Calculated properties

BaScAs in P4/nmm was studied in MS-PBEl, where its near-Fermi-level density of states (DOS, window half-width ≈ 0.4 eV) equals 0.918 states/eV per atom.
Within DFT-HSE06, Cs₂SrF₄ in #139 (+1% biaxial (001) strain at constant perpendicular cell length) is found to have a calculated lowest direct band-gap energy E_dir of 7.556 eV, a strain energy of 1.112 meV per atom and an average in-plane stress (tensile positive) of 0.713 GPa.